Simulation summary

TASK predicts that a Ga vacancy with added H near the interface of amorphous SiO2 on amorphous InGaZnO4 (model 2) (2.4 Å into the amorphous InGaZnO4 from interface 1) (remark: one site in one model; shallow levels aren't counted; the defect moves or rebonds away from this site; includes a wider rearrangement of the stack) has an equilibrium charge state for EF = E_VBM of a-InGaZnO4 of 2 e and a q at EF = E_CBM of amorphous InGaZnO4 of -2 e.